DFT results

Q: What does DFT-r2SCAN give for Mn2NbGa (space group P4/mmm)?
A: The ħω_p (intraband, unscreened) is 2.82 eV, the minimum unscreened ħω_p over polarizations is 1.52 eV, the lowest bulk plasmon energy is 18.53 eV, the opaque-surface solar absorptance α$_{sol}$ is 47 %, the luminous transmittance of a 10 nm thick film is 19 % and the spectral extent of optical hyperbolicity is 0.00 eV.

Q: What does r²SCAN+rVV10 give for monoclinic Bi$_4$PtPd$_2$ (space group C2/m)?
A: The ħω_p (intraband, unscreened) is 5.40 eV, the minimum unscreened ħω_p over polarizations is 4.45 eV, the lowest bulk plasmon energy is 15.31 eV, the −ε$_1$/ε$_2$ at 633 nm is 0.77, the opaque-surface solar absorptance α$_{sol}$ is 29 % and the luminous transmittance of a 10 nm thick film is 23 %.

Q: What does DFT-r2SCAN give for monoclinic Cu$_4$Pd$_2$Sr$_3$ (space group C2/m)?
A: The ħω_p (intraband, unscreened) is 4.75 eV, the minimum unscreened ħω_p over polarizations is 3.72 eV, the lowest bulk plasmon energy is 7.06 eV, the opaque-surface solar absorptance α$_{sol}$ is 46 %, the luminous transmittance of a 10 nm thick film is 35 % and the spectral extent of optical hyperbolicity is 0.00 eV.

Task: estimate the DFT-r2SCAN result for HgTl2Pb2 (space group I4/mmm).
Answer: ħω_p (intraband, unscreened) 6.76 eV, minimum unscreened ħω_p over polarizations 6.53 eV, lowest bulk plasmon energy 10.46 eV, −ε$_1$/ε$_2$ at 633 nm 0.87, opaque-surface solar absorptance α$_{sol}$ 25 % and luminous transmittance of a 10 nm thick film 17 %

Q: What does DFT-r2SCAN give for tetragonal Ru$_2$NbZr$_3$ (space group P4/mmm)?
A: The ħω_p (intraband, unscreened) is 5.06 eV, the minimum unscreened ħω_p over polarizations is 4.00 eV, the lowest bulk plasmon energy is 11.30 eV, the −ε$_1$/ε$_2$ at 633 nm is 0.09, the opaque-surface solar absorptance α$_{sol}$ is 39 % and the luminous transmittance of a 10 nm thick film is 21 %.

Task: estimate the DFT-r2SCAN result for monoclinic GaIn$_3$Sr$_2$ (space group Cm).
Answer: ħω_p (intraband, unscreened) 2.81 eV, minimum unscreened ħω_p over polarizations 2.33 eV, lowest bulk plasmon energy 11.24 eV, opaque-surface solar absorptance α$_{sol}$ 42 %, luminous transmittance of a 10 nm thick film 13 % and spectral extent of optical hyperbolicity 0.00 eV

Task: estimate the DFT-r2SCAN result for tetragonal AuRuSc$_2$ (space group P4/mmm).
Answer: ħω_p (intraband, unscreened) 5.55 eV, minimum unscreened ħω_p over polarizations 4.70 eV, lowest bulk plasmon energy 11.80 eV, −ε$_1$/ε$_2$ at 633 nm 0.11, opaque-surface solar absorptance α$_{sol}$ 41 % and luminous transmittance of a 10 nm thick film 34 %

Q: What does DFT-r2SCAN give for tetragonal CuLaGe (space group I4$_1$md)?
A: The ħω_p (intraband, unscreened) is 1.96 eV, the lowest bulk plasmon energy is 13.60 eV, the opaque-surface solar absorptance α$_{sol}$ is 51 %, the luminous transmittance of a 10 nm thick film is 32 %, the spectral extent of optical hyperbolicity is 0.00 eV and the interband ε$_2$ averaged over 800–2500 nm is 29.

Task: estimate the DFT-r2SCAN result for Sr2NiAg (space group Amm2).
Answer: ħω_p (intraband, unscreened) 3.57 eV, minimum unscreened ħω_p over polarizations 2.74 eV, lowest bulk plasmon energy 5.06 eV, −ε$_1$/ε$_2$ at 633 nm 0.31, opaque-surface solar absorptance α$_{sol}$ 44 % and luminous transmittance of a 10 nm thick film 34 %

Q: What does DFT-r2SCAN give for rhombohedral In$_4$CuPt$_2$ (space group R-3m)?
A: The ħω_p (intraband, unscreened) is 6.73 eV, the minimum unscreened ħω_p over polarizations is 6.18 eV, the lowest bulk plasmon energy is 11.80 eV, the −ε$_1$/ε$_2$ at 633 nm is 1.0, the opaque-surface solar absorptance α$_{sol}$ is 25 % and the luminous transmittance of a 10 nm thick film is 33 %.

Q: What does DFT-r2SCAN give for cubic AlNiPd$_2$ (space group Fm-3m)?
A: The ħω_p (intraband, unscreened) is 4.48 eV, the minimum unscreened ħω_p over polarizations is 4.33 eV, the lowest bulk plasmon energy is 15.80 eV, the opaque-surface solar absorptance α$_{sol}$ is 40 %, the luminous transmittance of a 10 nm thick film is 27 % and the interband ε$_2$ averaged over 800–2500 nm is 37.

Task: estimate the DFT-r2SCAN result for trigonal Ga$_2$ZnAu$_2$La (space group P-3m1).
Answer: ħω_p (intraband, unscreened) 5.04 eV, minimum unscreened ħω_p over polarizations 3.94 eV, lowest bulk plasmon energy 12.71 eV, −ε$_1$/ε$_2$ at 633 nm 0.08, opaque-surface solar absorptance α$_{sol}$ 39 % and luminous transmittance of a 10 nm thick film 28 %

Q: What does DFT-r2SCAN give for hexagonal Re$_5$Tb$_{12}$C$_{15}$ (space group P-62m)?
A: The ħω_p (intraband, unscreened) is 1.39 eV, the lowest bulk plasmon energy is 17.04 eV, the opaque-surface solar absorptance α$_{sol}$ is 57 %, the luminous transmittance of a 10 nm thick film is 31 %, the spectral extent of optical hyperbolicity is 0.00 eV and the interband ε$_2$ averaged over 800–2500 nm is 13.

Task: estimate the DFT-r2SCAN result for tetragonal Zr$_{11}$Sb$_{18}$ (space group I-42d).
Answer: ħω_p (intraband, unscreened) 2.42 eV, minimum unscreened ħω_p over polarizations 0.90 eV, lowest bulk plasmon energy 16.83 eV, opaque-surface solar absorptance α$_{sol}$ 47 %, luminous transmittance of a 10 nm thick film 22 % and spectral extent of optical hyperbolicity 0.00 eV

Task: estimate the r²SCAN+rVV10 result for tetragonal GaAu$_3$Ba$_2$Sb$_4$ (space group P-4m2).
Answer: ħω_p (intraband, unscreened) 4.59 eV, minimum unscreened ħω_p over polarizations 1.34 eV, lowest bulk plasmon energy 11.36 eV, opaque-surface solar absorptance α$_{sol}$ 45 %, luminous transmittance of a 10 nm thick film 28 % and spectral extent of optical hyperbolicity 0.00 eV

Task: estimate the DFT-r2SCAN result for monoclinic Pt$_4$Ni$_3$Ta$_2$ (space group C2/m).
Answer: ħω_p (intraband, unscreened) 3.36 eV, minimum unscreened ħω_p over polarizations 2.77 eV, opaque-surface solar absorptance α$_{sol}$ 42 %, luminous transmittance of a 10 nm thick film 16 %, spectral extent of optical hyperbolicity 0.00 eV and interband ε$_2$ averaged over 800–2500 nm 38

Task: estimate the DFT-r2SCAN result for tetragonal Zn$_4$Sc$_5$Y (space group P4/mmm).
Answer: ħω_p (intraband, unscreened) 3.06 eV, minimum unscreened ħω_p over polarizations 2.28 eV, lowest bulk plasmon energy 12.93 eV, −ε$_1$/ε$_2$ at 633 nm 0.04, opaque-surface solar absorptance α$_{sol}$ 46 % and luminous transmittance of a 10 nm thick film 32 %

Task: estimate the DFT-r2SCAN result for orthorhombic RhY$_4$Se$_3$ (space group Cmmm).
Answer: ħω_p (intraband, unscreened) 2.93 eV, minimum unscreened ħω_p over polarizations 2.62 eV, lowest bulk plasmon energy 1.72 eV, transparency bandwidth above the plasmon resonance 0.00 eV, opaque-surface solar absorptance α$_{sol}$ 59 % and luminous transmittance of a 10 nm thick film 48 %

Task: estimate the DFT-r2SCAN result for orthorhombic Sn$_4$Cu$_4$Gd$_3$ (space group Immm).
Answer: ħω_p (intraband, unscreened) 2.97 eV, minimum unscreened ħω_p over polarizations 2.43 eV, lowest bulk plasmon energy 14.13 eV, opaque-surface solar absorptance α$_{sol}$ 50 %, luminous transmittance of a 10 nm thick film 25 % and spectral extent of optical hyperbolicity 0.00 eV

Task: estimate the DFT-r2SCAN result for monoclinic AlTa (space group P2$_1$/m).
Answer: ħω_p (intraband, unscreened) 4.39 eV, minimum unscreened ħω_p over polarizations 3.70 eV, lowest bulk plasmon energy 18.52 eV, opaque-surface solar absorptance α$_{sol}$ 45 %, luminous transmittance of a 10 nm thick film 23 % and spectral extent of optical hyperbolicity 0.00 eV

Task: estimate the DFT-r2SCAN result for Rh2PtZn (space group Cm).
Answer: ħω_p (intraband, unscreened) 5.28 eV, minimum unscreened ħω_p over polarizations 3.57 eV, −ε$_1$/ε$_2$ at 633 nm 0.47, opaque-surface solar absorptance α$_{sol}$ 28 %, luminous transmittance of a 10 nm thick film 16 % and spectral extent of optical hyperbolicity 0.00 eV

Task: estimate the DFT-r2SCAN result for monoclinic RuLa$_3$Ba (space group C2/m).
Answer: ħω_p (intraband, unscreened) 2.30 eV, minimum unscreened ħω_p over polarizations 1.99 eV, lowest bulk plasmon energy 9.20 eV, −ε$_1$/ε$_2$ at 633 nm 0.14, opaque-surface solar absorptance α$_{sol}$ 43 % and luminous transmittance of a 10 nm thick film 30 %

Task: estimate the DFT-r2SCAN result for rhombohedral ZnAuPdSr (space group R3m).
Answer: ħω_p (intraband, unscreened) 5.02 eV, minimum unscreened ħω_p over polarizations 2.74 eV, lowest bulk plasmon energy 6.89 eV, −ε$_1$/ε$_2$ at 633 nm 1.5, opaque-surface solar absorptance α$_{sol}$ 34 % and luminous transmittance of a 10 nm thick film 52 %

Task: estimate the DFT-r2SCAN result for MgPt3Si (space group Cm).
Answer: ħω_p (intraband, unscreened) 3.48 eV, minimum unscreened ħω_p over polarizations 3.04 eV, lowest bulk plasmon energy 17.19 eV, −ε$_1$/ε$_2$ at 633 nm 0.17, opaque-surface solar absorptance α$_{sol}$ 40 % and luminous transmittance of a 10 nm thick film 24 %

Q: What does DFT-r2SCAN give for orthorhombic Ni$_4$Mg$_3$As$_4$ (space group Immm)?
A: The ħω_p (intraband, unscreened) is 3.64 eV, the minimum unscreened ħω_p over polarizations is 2.63 eV, the lowest bulk plasmon energy is 17.96 eV, the opaque-surface solar absorptance α$_{sol}$ is 51 %, the luminous transmittance of a 10 nm thick film is 31 % and the spectral extent of optical hyperbolicity is 0.00 eV.

Task: estimate the DFT-r2SCAN result for orthorhombic Rh$_5$Si$_2$B (space group Pbam).
Answer: ħω_p (intraband, unscreened) 2.52 eV, minimum unscreened ħω_p over polarizations 1.98 eV, lowest bulk plasmon energy 22.99 eV, −ε$_1$/ε$_2$ at 633 nm 0.23, opaque-surface solar absorptance α$_{sol}$ 41 % and luminous transmittance of a 10 nm thick film 26 %

Q: What does DFT-r2SCAN give for Nb2MnFe (space group Fm-3m)?
A: The ħω_p (intraband, unscreened) is 4.03 eV, the lowest bulk plasmon energy is 21.03 eV, the opaque-surface solar absorptance α$_{sol}$ is 38 %, the luminous transmittance of a 10 nm thick film is 12 % and the interband ε$_2$ averaged over 800–2500 nm is 46.

Q: What does DFT-r2SCAN give for CsCl-type GaIr (space group Pm-3m)?
A: The ħω_p (intraband, unscreened) is 4.92 eV, the lowest bulk plasmon energy is 19.83 eV, the opaque-surface solar absorptance α$_{sol}$ is 46 %, the luminous transmittance of a 10 nm thick film is 29 % and the interband ε$_2$ averaged over 800–2500 nm is 24.

Q: What does DFT-r2SCAN give for cubic Al$_2$RhTi$_3$N (space group Fd-3m)?
A: The ħω_p (intraband, unscreened) is 2.19 eV, the lowest bulk plasmon energy is 18.50 eV, the −ε$_1$/ε$_2$ at 633 nm is 0.21, the opaque-surface solar absorptance α$_{sol}$ is 43 %, the luminous transmittance of a 10 nm thick film is 31 % and the interband ε$_2$ averaged over 800–2500 nm is 43.

Q: What does DFT-r2SCAN give for tetragonal Ni$_9$Mn$_2$Zr (space group P4/mmm)?
A: The ħω_p (intraband, unscreened) is 3.70 eV, the minimum unscreened ħω_p over polarizations is 3.00 eV, the lowest bulk plasmon energy is 12.42 eV, the opaque-surface solar absorptance α$_{sol}$ is 39 %, the luminous transmittance of a 10 nm thick film is 14 % and the spectral extent of optical hyperbolicity is 0.00 eV.

Q: What does DFT-r2SCAN give for tetragonal Rh$_4$PrB$_4$ (space group P4$_2$/nmc)?
A: The ħω_p (intraband, unscreened) is 3.57 eV, the minimum unscreened ħω_p over polarizations is 2.65 eV, the opaque-surface solar absorptance α$_{sol}$ is 43 %, the luminous transmittance of a 10 nm thick film is 24 % and the interband ε$_2$ averaged over 800–2500 nm is 34.

Task: estimate the r²SCAN+rVV10 result for monoclinic Bi$_3$SnPt (space group C2/m).
Answer: ħω_p (intraband, unscreened) 3.57 eV, minimum unscreened ħω_p over polarizations 3.32 eV, lowest bulk plasmon energy 13.73 eV, −ε$_1$/ε$_2$ at 633 nm 0.23, opaque-surface solar absorptance α$_{sol}$ 34 % and luminous transmittance of a 10 nm thick film 14 %